First-principles data

| Crystal | Symmetry | Case | Method | Remark | Result |
|---|---|---|---|---|---|
| Co8InSiAl6 | Fmmm, no. 69 | - | r2SCAN | - | magnetization M 0.18 μ_B/atom |
| Cu2CdGeS2Te2 | Fmm2, no. 42 | ε_[001] = +1.5%, uniaxial | SOGGA | - | energy difference ΔE with respect to the unstrained lattice 0.601 meV/atom; longitudinal stress in uniaxial tension (+) or compression (−) 0.592 GPa |
| Ga4SSe3Te2 | R3m | - | rev-vdW-DF2 | - | average volume per atom 23.2 Å^3/atom |
| Cs3InF6 | I4/mmm | - | HSE06+BSE | - | binding energy of the lowest zero-momentum exciton 1.829 eV; lowest optically allowed excitonic transition energy 5.781 eV; photon energy at which the absorption coefficient reaches 10 μm⁻¹ 5.621 eV; reflectance at 589 nm 4.736 %; index of refraction at 589 nm 1.556 |
| ZrTe2 (zirconium(IV) telluride) | R-3m, no. 166 | - | rev-vdW-DF2 | - | average volume per atom 31.0 Å^3/atom |
| C12H6Te6 | C2/c, no. 15 | - | rVV10 | - | directionally averaged hole effective mass (harmonic mean) 0.831 m₀ |
| Hf2ZrNbS8 | P3m1 | +0.8% uniaxial strain along [1-100] | r2SCAN+D3(BJ) | - | avg. transverse strain εT -0.142 % |
| LaY3Si4 | Cm | Cm order with 39% unlike pairs | PET-OMAD-S (machine-learned potential) | - | configurational energy relative to the ordered Amm2 structure containing 39% unlike pairs -12.48 meV/atom |
| Sc2MnIr2NiAl2 | P-4m2, no. 115 | - | PBEsol | - | elastic stiffness constant C13 137.7 GPa; elastic stiffness constant C33 173.7 GPa; elastic stiffness constant C44 94.90 GPa; maximum local spin moment 1.987 Bohr magnetons; Hill-averaged Poisson ratio 0.328; isotropic aggregate VP 5.097 km/s |
| MnWCr10 | P-1 | - | PBEsol | without LO-TO splitting | top zone-centre optical mode 350 cm^-1 |
| La2CoIn8 | P4/mmm, no. 123 | - | PET-OMat-S (machine-learned potential) | without LO-TO splitting | top zone-centre optical mode 167 cm^-1 |
| HfRh5 | Cmmm, no. 65 | P = 6 GPa | PBEsol | - | average volume per atom 14.0 Å^3/atom |